DFT results

r²SCAN+U run on Ti2GeO6 (Ibam) finished: energy of formation = -2.71 eV/atom